First-principles data

Task: estimate the DFT-PBEsol result for C diffusion along the coincidence interface of Cu(111) with Ti(0001) (matched at 4:3 surface cells, rotated by 30°, Ti strained by -0.6% and -0.6%) (remark: the same calculation in r2SCAN missed its lab check; an idealized interface; the defect probably lies lower away from the interface).
Answer: barrier to interstitial diffusion of C along [1̄01] 0.25 eV and barrier to interstitial diffusion of C along [12̄1] 0.25 eV